isolated system of one neutral helium atom and one neutral titanium atom, different orbitals for different spins, lowest state found by scalar-relativistic r2SCAN => total spin squared ⟨S²⟩ at an interatomic distance of 0.25 Å 6.00, total spin squared ⟨S²⟩ at an interatomic distance of 0.3 Å 6.00, total spin squared ⟨S²⟩ at an interatomic distance of 0.35 Å 6.00, total spin squared ⟨S²⟩ at an interatomic distance of 0.4 Å 2.01, total spin squared ⟨S²⟩ at an interatomic distance of 0.45 Å 2.01, total spin squared ⟨S²⟩ at an interatomic distance of 0.5 Å 2.01
F-terminated m-ZrO2(-111) (18.0 F nm⁻²), reaction Zr* + 4 F* + 4 C2H6(g) → Zr vacancy + Zr(C2H5)4(g) + 4 HF(g) at a top Zr atom (originally bonded to already come out onto the surface, 6.4 Å from its site, and has 6 F), restructured surface, 1.33 nm² supercell by r2SCAN+rVV10 (remark: this method missed its lab check on which materials etch; the surface has many rebuilt forms, and lower ones may exist; the surface is metastable, as it has a lower form) => ΔE_overall per atom removed 12.82 eV
reaction Ir(EtCp)(cod)* + H* → Ir(cod)* + EtCpH* on Ir(111), EtCpH: 1-ethylcyclopentadiene, cod: 1,5-cyclooctadiene by r2SCAN+rVV10//rev-vdW-DF2 (remark: the same calculation in rev-vdW-DF2 missed its lab check; the path may rise further; only an estimate, as no saddle converged) => barrier height from the separately adsorbed reactants 0.79 eV
pristine W(110), full inhibitor layer of pyridine (bound by pyridine → C5H4N* + ½ H2), in-plane cell area 1.48 nm², areal density of 4.7 molecules/nm² by rev-vdW-DF2//r2SCAN+rVV10 (remark: r2SCAN+rVV10 missed its lab check on layers' densities and losses) => average ΔE of reaction per molecule -1.66 eV, reaction energy for re-adsorption of the most weakly bound molecule -1.34 eV
SiFCH3* → SiCH3* + F* step on the Si-terminated RhSi(011) slab (MnP prototype, axes b < a < c) by RPBE//rev-vdW-DF2 (remark: not checked against measurements) => reaction energy with each species adsorbed separately -0.21 eV
a free-standing (100) film of 6 cation layers cut from brookite (Pbca) TiO2, indexed on a 9.2 × 5.4 × 5.1 Å cell, with 1 HF taken up on each face per 28 Å² cell by one-shot HSE06 on r2SCAN+rVV10 orbitals and geometries (remark: not checked against measurements; sensitive to the arrangement of H; the k-mesh can miss a band edge) => energy from the valence band maximum to the vacuum level (average of both surfaces) 8.94 eV
oxidative addition Ni(CO)3(g) + CH3OH(g) → NiH(CH3O)(CO)3(g) by ωB97X-D3(BJ) => ΔS‡ (298 K, 1 bar, singlet path, vs. separated reactants) -144.2 J/(mol K), ΔZPE‡ (singlet, relative to separated reactants) -9.3 kJ mol⁻¹
Bi in R-3m, cleavage on the (0001) plane, A7 structure, cut between atomic planes 2.53 Å apart by r2SCAN => cohesive stress at a rigid separation of 1.05 Å 1.65 GPa, cohesive stress at a rigid separation of 1.4 Å 1.34 GPa, cohesive stress at a rigid separation of 1.9 Å 0.88 GPa, cohesive stress at a rigid separation of 2.6 Å 0.41 GPa, cohesive stress at a rigid separation of 3.6 Å 0.13 GPa
AlClF(ads) → AlCl(ads) + F(ads) on RhAl(110) with mixed Al/Rh termination by rev-vdW-DF2 (remark: this method puts whole depositions too far uphill) => reaction energy with each species adsorbed separately 0.66 eV
amorphous MoO3 with 4.1 OH per nm² (a model of molybdenum's native oxide), reaction Ru(acac)2(CO)2 → Ru(acac)2(CO)* + CO (Ru(acac)2(CO)2 = bis(acetylacetonato)dicarbonylruthenium), 1.46 nm² cell by optB88-vdW//r2SCAN+rVV10 (remark: not checked against measurements; one patch of a glass that a learned potential made) => ΔE_rxn (separated reactants → separated products) -0.34 eV
reaction GaCl3(C2H4)(g) + e⁻ → GaCl2(C2H4)⁺(g) + Cl⁻(g) + e⁻ by CCSD(T)//ωB97X-D3(BJ) (remark: not checked against measurements) => thermochemical threshold at 0 K 7.74 eV
Al2O3(0001) (α phase, clean surface), C atom (in C2H5Zn; bonded to 3 H and C) of reacted ZnEt2 (split into C2H5Zn (on O) and C2H5 (on Al)), adsorbed at an areal density of 0.73/nm² by HSE06 ΔSCF on r2SCAN+rVV10 geometries (remark: its lab check passed, but had no case like this; other products may be lower) => C 1s core ionization energy (relative to the vacuum level of the surface with no adsorbate, calibrated using one experimental peak) 290.58 eV